{"formula": "Rb2NiCl5", "sg": "I4mm, tetragonal", "case": "Ba_Rb, 1 in 8", "xc": "PBEsol", "calculated E_gap (HOMO-LUMO) [eV]": 0.000}
{"formula": "lithium cuprate (Li2CuO2)", "sg": "C2/m, monoclinic", "case": "S_O, 1 in 12", "xc": "HSE06", "calculated E_gap (HOMO-LUMO) [eV]": 2.238, "net spin magnetization integrated over the cell [μ_B]": 6, "highest spin moment of any atom [μ_B]": 0.715}
{"formula": "Bi2Si3O9", "sg": "P6_3/m, hexagonal", "case": "Co_Bi, 1 in 4", "xc": "PBE0", "calculated E_gap (HOMO-LUMO) [eV]": 3.291, "net spin magnetization integrated over the cell [μ_B]": 4, "highest spin moment of any atom [μ_B]": 3.092}
{"formula": "Sr2SiS4", "sg": "P2_1/m, monoclinic", "case": "I_S (site 2 of 3), 1 in 16", "xc": "DD-r²SCANH", "calculated E_gap (HOMO-LUMO) [eV]": 2.445, "net spin magnetization integrated over the cell [μ_B]": 1, "highest spin moment of any atom [μ_B]": 0.239}
{"formula": "CsInBr2", "sg": "C2/c, monoclinic", "case": "neutral V_Br, 32-atom cell", "xc": "DD-r²SCANH", "calculated E_gap (HOMO-LUMO) [eV]": 2.316, "net spin magnetization integrated over the cell [μ_B]": 1, "highest spin moment of any atom [μ_B]": 0.131}
{"formula": "CoTeS", "case": "B substituting for S in a sheet, 1 in 12", "xc": "HSE06", "calculated E_gap (HOMO-LUMO) [eV]": 0.000}
{"formula": "monoclinic arsenic telluride", "case": "vanadium on the tellurium site (site 1 of 3), 8.33% V", "xc": "HSE06+D3(BJ)", "remark": "doubtful: the moment doesn't fit the electron count, so bands are partly filled on this k-mesh", "calculated E_gap (HOMO-LUMO) [eV]": 0.000, "net spin magnetization integrated over the cell [μ_B]": 2.5, "highest spin moment of any atom [μ_B]": 2.415}
{"formula": "Ga6P2As3Sb", "sg": "Pmm2, orthorhombic", "case": "neutral V_P, 24-atom cell", "xc": "HSE06", "calculated E_gap (HOMO-LUMO) [eV]": 0.000}
{"formula": "titanium disulfide (TiS2)", "case": "Cl_S in a sheet, 1 in 24", "xc": "PBEsol", "calculated E_gap (HOMO-LUMO) [eV]": 0.000, "calculated widest band gap in the vicinity of the Fermi level [eV]": 0.209}
{"formula": "ZnGaBi", "sg": "F-43m, cubic", "xc": "mBEEF", "calculated E_gap (HOMO-LUMO) [eV]": 0.000}
{"formula": "hafnium trisulfide (HfS3)", "sg": "P2_1/m, monoclinic", "case": "Zn_S (site 2 of 3), 1 in 24", "xc": "PBE0", "calculated E_gap (HOMO-LUMO) [eV]": 1.646}
{"formula": "kesterite-type Cu2ZnGeTe4", "case": "Ca_Zn, 1 in 4", "xc": "PBEsol", "calculated E_gap (HOMO-LUMO) [eV]": 0.000, "calculated widest band gap in the vicinity of the Fermi level [eV]": 0.355}